Simulation summary

Compound & Case & Functional & Remark & Optical permittivity along a & Optical permittivity along b & Optical permittivity along c \\
\hline
LaAlO$_{3}$ in its perovskite form & (001) film at +3% biaxial strain, space group Imma, pseudocubic axes a ≤ b & LDA & the same calculation in PBEsol on the r2SCAN+rVV10 structure missed its lab check & 4.79 & 4.79 & 4.63 \\
anatase polymorph of TiO$_{2}$ & (100) film at -2% biaxial strain, space group Imma, the ideal anatase cell's axes & PBEsol & the same calculation in PBEsol on the r2SCAN+rVV10 structure missed its lab check & 6.64 & 7.06 & 6.20 \\
Si-substituted perovskite BaTiO$_{3}$ (1 Si on Ti sites per 8 formula units) & stress-free, space group Cm, pseudocubic axes a ≤ b ≤ c & PBEsol & the same calculation in PBEsol on the r2SCAN+rVV10 structure missed its lab check; functionals give different space groups & 6.01 & 6.01 & 5.51 \\
TiO$_{2}$ in the rutile structure & (100) film clamped to the lattice of SnO2, space group Pnn2, the ideal rutile cell's axes & PBEsol & the same calculation in PBEsol on the r2SCAN+rVV10 structure missed its lab check & 6.55 & 7.35 & 6.67 \\
Ga-doped rutile TiO$_{2}$ with 2 Ga replacing Ti and 1 O vacancy per 8 formula units & pseudomorphic (110) film on RuO$_{2}$, lowest-energy arrangement identified, space group P1, parent rutile axes, a ≤ b & PBEsol on r2SCAN+rVV10 geometries & this method missed its lab check; for one orientation of the dopants & 6.16 & 6.30 & 7.01 \\
anatase TiO$_{2}$ co-doped with 1 Al substituting for Ti and 1 interstitial Li per 8 formula units & lowest-energy configuration found, zero stress, space group P222, axes of the ideal anatase cell with a ≤ b & LDA & the same calculation in PBEsol on the r2SCAN+rVV10 structure missed its lab check & 6.35 & 6.35 & 5.80 \\
Ba-substituted perovskite SrTiO$_{3}$ (3 Ba on Sr sites per 4 formula units) & lowest arrangement found, (110) film at -2% biaxial strain, space group Pmm2, pseudocubic axes a ≤ b & PBEsol & the same calculation in PBEsol on the r2SCAN+rVV10 structure missed its lab check; for one orientation of the dopants & 6.06 & 6.06 & 6.41 \\
8-formula-unit anatase TiO$_{2}$ cell containing 1 Pb_Ti and 2 F_O & lowest in energy of the arrangements tried, relaxed to σ$_{ij}$ = 0, P$\bar{4}$2m space group, indexed on the ideal anatase cell with a ≤ b & LDA & the same calculation in PBEsol on the r2SCAN+rVV10 structure missed its lab check & 5.91 & 5.91 & 5.87 \\
SrTiO$_{3}$ perovskite (1 Ti_Sr + 1 Sr vacancy per 8 f.u.) & lowest-energy configuration found, zero stress, space group P1, pseudocubic axes with a ≤ b ≤ c & PBEsol on r2SCAN+rVV10 geometries & this method missed its lab check; functionals give different space groups & 5.89 & 6.00 & 5.32 \\
SrZrO$_{3}$ in its perovskite form & (110) thin film at a biaxial misfit strain of -2%, Pnma symmetry, a ≤ b in pseudocubic notation & PBEsol & the same calculation in PBEsol on the r2SCAN+rVV10 structure missed its lab check & 4.68 & 4.68 & 4.64 \\
8-formula-unit anatase TiO$_{2}$ cell containing 2 La_Ti and 2 F_O & lowest in energy of the arrangements tried, relaxed to σ$_{ij}$ = 0, P$\bar{1}$ space group, indexed on the ideal anatase cell with a ≤ b & PBEsol & the same calculation in PBEsol on the r2SCAN+rVV10 structure missed its lab check; the anatase cell is partly reconstructed & 5.10 & 5.61 & 5.41 \\
a (001) superlattice of rutile TiO2 and HfO2 & 3 and 1 cation planes in turn, stress-free, space group Imma, the ideal rutile cell's axes a ≤ b & PBEsol on r2SCAN+rVV10 geometries & this method missed its lab check & 6.29 & 6.29 & 7.38 \\
Ge-substituted perovskite BaTiO$_{3}$ (1 Ge on Ti sites per 8 formula units) & SG R3m, σ$_{ij}$ = 0, pseudocubic a ≤ b ≤ c & LDA & the same calculation in PBEsol on the r2SCAN+rVV10 structure missed its lab check & 6.18 & 6.18 & 6.18 \\
TiO$_{2}$/SiO$_{2}$ superlattice (rutile phase, (001) stacking) & 3/1 periodicity in cation planes, stress-free lattice of Amm2 symmetry, a ≤ b taken along the ideal rutile axes & PBEsol on r2SCAN+rVV10 geometries & this method missed its lab check & 6.22 & 6.22 & 7.48 \\
BaSnO$_{3}$ in its perovskite form & pseudomorphic (001) layer, equibiaxial strain -3%, crystal symmetry I4/mcm, pseudocubic axis convention a ≤ b & PBEsol & the same calculation in PBEsol on the r2SCAN+rVV10 structure missed its lab check & 4.78 & 4.78 & 4.91 \\
SrTiO$_{3}$ in its perovskite form & (111) film clamped to the lattice of LaNiO3, space group C2/m, pseudocubic axes a ≤ b ≤ c & PBEsol on r2SCAN+rVV10 geometries & this method missed its lab check & 6.26 & 6.34 & 6.34 \\
Hf-substituted perovskite SrTiO$_{3}$ (1 Hf on Ti sites per 4 formula units) & P1 film in (001) orientation, strained +2% along both in-plane directions, a ≤ b in the pseudocubic basis & PBEsol & the same calculation in PBEsol on the r2SCAN+rVV10 structure missed its lab check; for one orientation of the dopants & 5.29 & 5.28 & 5.49 \\
anatase-type TiO$_{2}$ containing 1 oxygen vacancy and 2 Ti-site In for every 8 formula units & lowest-energy configuration found, zero stress, space group P1, axes of the ideal anatase cell with a ≤ b & PBEsol on r2SCAN+rVV10 geometries & this method missed its lab check; the anatase cell is probably only metastable; the anatase cell is partly reconstructed & 5.77 & 5.52 & 5.63 \\
RP-phase Ca$_{2}$HfO$_{4}$ & (001)-oriented film, -2% in-plane biaxial strain, Pbca phase, ideal RP cell axes, a ≤ b & LDA & the same calculation in PBEsol on the r2SCAN+rVV10 structure missed its lab check & 4.11 & 4.11 & 4.05 \\
4-formula-unit SrTiO$_{3}$ perovskite supercell with 1 La substituted for Sr and 1 Al for Ti & lowest arrangement found, (001) film clamped to the lattice of LaNiO3, space group P2, pseudocubic axes a ≤ b & PBEsol & the same calculation in PBEsol on the r2SCAN+rVV10 structure missed its lab check; for one orientation of the dopants & 5.65 & 5.79 & 5.67 \\
rutile TiO2 with 1 Zn for Ti and 1 O vacancy in 8 formula units & lowest arrangement found, stress-free, space group Cm, the ideal rutile cell's axes a ≤ b & LDA & the same calculation in PBEsol on the r2SCAN+rVV10 structure missed its lab check & 6.38 & 6.38 & 7.15 \\
Zr-substituted perovskite SrTiO$_{3}$ (1 Zr on Ti sites per 4 formula units) & P1 film in (001) orientation, strained +3% along both in-plane directions, a ≤ b in the pseudocubic basis & PBEsol & the same calculation in PBEsol on the r2SCAN+rVV10 structure missed its lab check; for one orientation of the dopants & 5.21 & 5.21 & 5.50 \\
perovskite SrTiO$_{3}$ supercell of 8 formula units with 1 Ti replaced by In and 1 H added interstitially & lowest-energy configuration found, zero stress, space group P1, pseudocubic axes with a ≤ b ≤ c & PBEsol & the same calculation in PBEsol on the r2SCAN+rVV10 structure missed its lab check & 5.68 & 5.44 & 5.39 \\
Y-doped rutile TiO$_{2}$ with 2 Y replacing Ti and 1 O vacancy per 8 formula units & coherent epitaxial (101) film on SnO$_{2}$, most stable of the arrangements tested, P1 structure, in the ideal rutile frame & LDA & the same calculation in PBEsol on the r2SCAN+rVV10 structure missed its lab check & 5.40 & 5.39 & 5.99 \\